YTaN₂O (P4mm, tetragonal), at a pressure of 5 GPa; DFT-r2SCAN; volume 13.0 Å³ per atom
V₂AlB₂ (Cmmm, orthorhombic); MACE-MPA-0 (machine-learned potential); volume 10.2 Å³ per atom
Mg₆STeSe₄ (C2/m, monoclinic); DFT-r2SCAN; formation energy -1.39 eV per atom
Ni3Te4 (C2/m), on the lattice of Sn3Te4; DFT-HSE06 (remark: doubtful); density of states within about 0.2 eV of the Fermi level 0.576 states/eV per atom
YLiO₂ (P6₃/mmc, hexagonal); DFT-PBEsol; formation energy -2.92 eV per atom
C₆H₁₁Cl₃O₂ (P2₁/c, monoclinic); DFT (LDA); calculated smallest direct gap 5.420 eV
Ag₃TlZrS₄ (P-43m, cubic), biaxial ε_∥ = +1%, (001) plane; LAK; electron effective mass 0.70 electron masses
C4H4S2 (P21); r2SCAN+D3(BJ); calculated band gap 2.00 eV
ZrPt₃ (I4/mmm, tetragonal), lattice parameters set to ZrAl₃ values; OFR2; density of states within about 0.2 eV of the Fermi level 0.465 states/eV per atom; mean Fermi velocity 4.769 10⁵ m/s
Co₃Ni₂Cu (P4mm, tetragonal); PET-OMat-S (machine-learned potential); shear modulus (Hill average) 84.73 GPa; Young's modulus (Hill average) 219.7 GPa; elastic constant C11 325.7 GPa; elastic constant C12 74.54 GPa; elastic constant C13 145.8 GPa; elastic constant C33 237.0 GPa
HfNiGe (P-62m, hexagonal); DFT-r2SCAN; density 11.35 g/cm³; mean distance to the nearest neighbour 2.539 Å; lattice constant a 6.428 Å; lattice constant c 3.801 Å; shortest distance from Ni to another atom 2.455 Å
Mn₃Zn (R-3m, rhombohedral); PET-OMat-S (machine-learned potential); formation energy 0.07 eV per atom